Calculated properties

orthorhombic antimony selenide
functional: r2SCAN+rVV10
magnetic moment: 0.00 μB/atom

CuZn2InSe4 [I-42m]
functional: derived from HSE06, and from the study of doping limits (r2SCAN, against HSE06's band edges)
energy difference between the n-type and p-type doping limits: 0.96 eV